Simulation summary

PBEsol predicts that Pt substituting for Si in SiN2 [Pa-3] (25% Pt) has a theoretical largest energy gap near the Fermi level of 2.286 eV and a theoretical gap between the highest occupied and lowest unoccupied levels of 2.286 eV.

HSE06 gives Au₃In₂Bi [Cmcm, no. 63] a density of states within about 0.4 eV of the Fermi energy of 0.330 states/eV per atom.

HSEsol+SOC gives HfZrMoZn(110) surface [F4̄3m, no. 216] (9.3 Å slab) a density of states within about 0.2 eV of the Fermi energy of 0.658 states/eV per atom.

rVV10 predicts that a Fe-on-Mo substitution (next to 3 S and 3 Se) in WMo₃S₄Se₄ [Imm2, no. 44] (substitution level 1/6) has a M_tot per cell of 2 μB and a largest atomic spin magnetic moment of 1.893 μB.

r2SCAN+rVV10 gives a Pt-on-Pd substitution in V₇Pd [I4/mmm, no. 139] (substitution level 1/4) a substitution energy of -1.40 eV.

r2SCAN predicts that Hf2Ga2Al [Fdd2] has a cell parameter a of 9.340 angstrom, a b-axis length of 13.91 angstrom and a lattice constant c of 5.379 angstrom.

AM05 predicts that a neutral Si monovacancy (site 3 of 3) in Sn₂Si₃ [I4̄m2, no. 119] (Si-rich limit, 30-atom supercell) (remark: doubtful: it includes the strain energy of another functional's geometry) has a defect formation energy of 1.57 eV.

r2SCAN predicts that Sc₂Zr₂Ag(110) surface [I4/mmm, no. 139] (6.7 Å slab) has a density of states within about 0.2 eV of the Fermi energy of 1.138 states/eV per atom.

BEEF-vdW predicts that Mg₂Pd₃Sn₃ [P6₃/mcm, no. 193] has a theoretical bandgap energy of 0.00 eV.

HSE06 predicts that Hf₂TaSi₂(100) surface [P4/mbm, no. 127] (10.2 Å slab) has a theoretical bandgap energy of 0.00 eV.

PBEsol predicts that a neutral Ni monovacancy in Zr₂PdNiCu₂Ga₂ [P4̄m2, no. 115] (supercell size: 32 atoms, reference: pure elements) has a defect formation energy of 1.14 eV.

HSE06 predicts that a Sb-on-Al substitution in RuAl₂ [I4/mmm, no. 139] (substitution level 1/32) (remark: doubtful: it includes the strain energy of another functional's geometry) has a substitution energy of 2.90 eV.

HISS predicts that GaS(001) surface [Pnnm, no. 58] (10.9 Å slab) has an electron affinity of 3.73 eV.

r2SCAN+rVV10 gives a neutral Se vacancy (site 2 of 2) in Nb2WSe2Te4 [P3m1] (36-atom cell) a density of states within about 0.4 eV of the Fermi energy of 0.662 states/eV per atom.

PBEsol gives Fe₆AlGa₂B₆ [C2/m, no. 12] a formation energy of -0.36 eV/atom.

PBEsol+U predicts that In substituting for V in HfV2O7 [Pa-3] (1 in 8) has a M_tot per cell of 2.001 μB and a largest atomic spin magnetic moment of 0.404 μB.

r2SCAN predicts that a neutral Ni monovacancy in Ni₂Cu₇ [P3̄1m, no. 162] (supercell size: 27 atoms) has a mean radial displacement of the defect's first coordination shell (positive outward) of -0.014 angstrom and a max. displacement of host atoms of 0.042 angstrom.

r2SCAN gives Y₃RhGa₃Sn₂(101̄0) surface [P6̄2m, no. 189] (6.2 Å slab) (remark: doubtful) a density of states within about 0.2 eV of the Fermi energy of 0.585 states/eV per atom.

B1WC predicts that LiCa₄B₃N₆ [Im3̄m, no. 229] has a theoretical largest energy gap near the Fermi level of 3.256 eV and a theoretical gap between the highest occupied and lowest unoccupied levels of 3.256 eV.

PET-OMAD-S (machine-learned potential) gives an Ag-on-Ta substitution in D022 TaAl₃ (substitution level 1/9) a substitution energy of 1.60 eV.

HSEsol+SOC gives TaCu₂Zn₃(110) surface [P4/mmm, no. 123] (4.0 Å slab) (remark: doubtful: it includes the strain energy of another functional's geometry) a surface formation energy of 1.72 J m⁻².

DD-r2SCANH predicts that RhTe₆Br₃ [R3̄c, no. 167] has a theoretical largest energy gap near the Fermi level of 1.780 eV and a theoretical gap between the highest occupied and lowest unoccupied levels of 1.780 eV.

PET-OMAD-S (machine-learned potential) gives Ca₂SnTe₃(112̄0) surface [P3̄m1, no. 164] (11.1 Å slab) a surface formation energy of 0.55 J m⁻².

PBEsol gives HfNi₄Al₃ [P4/mmm, no. 123] a density of states within about 0.4 eV of the Fermi energy of 0.531 states/eV per atom.

PBEsol gives Hf₄ZnGa(101) surface [P4/mcc, no. 124] (6.1 Å slab) a density of states within about 0.2 eV of the Fermi energy of 1.023 states/eV per atom.

r2SCAN predicts that Cu substituting for Ni in Zr2NiGe2 [C2/m] (1 in 6) has a substitution energy of 0.66 eV.

MACE-MPA-0 (machine-learned potential) predicts that a neutral O interstitial in Zr5TiN6 [P-3m1] (36-atom cell, from the pure elements) has a defect formation energy of -0.24 eV.

r2SCAN+D3(BJ)-ATM predicts that a neutral P monovacancy (site 5 of 7) in Ga₇AlP₇As [Cm, no. 8] (supercell size: 32 atoms) has a theoretical gap between the highest occupied and lowest unoccupied levels of 0.000 eV.

MACE-MPA-0 (machine-learned potential) predicts that CuIn4 [P4/nbm] has a K0 of 42 GPa.

r2SCAN+rVV10 predicts that a neutral As-on-In antisite defect (site 3 of 4) in In₄Al₂N₅As [Cm, no. 8] (supercell size: 36 atoms, reference: pure elements) has a defect formation energy of 2.02 eV.

PBEsol predicts that the (100) surface of Fe4Pt4Ni [I4/mmm] (12.1 Å film) has a density of states within about 0.2 eV of the Fermi energy of 1.081 states/eV per atom, a spin polarization ratio near the Fermi energy of -51.17 % and a largest atomic spin magnetic moment of 2.956 μB.

PET-MAD-S 1.6 (machine-learned potential) predicts that Ta₄Nb₂VC₇ [R3m, no. 160] has a second-order elastic constant C44 of 197.6 GPa and a Poisson's ratio (Voigt–Reuss–Hill average) of 0.251.